otherwise clean Si (001)-2×1 surface with −3.0% in-plane lattice strain, reaction SiH2* → SiH* + H* (decomposition of an adsorbed fragment; the group's H moves to a surface Si atom that is bonded to its site) bridging neighbouring atoms of two dimers in one row (Si and Si), slab model with a 2.22 nm² lateral cell | r²SCAN+rVV10 | zero-point vibrational energy correction to the barrier height: -0.08 eV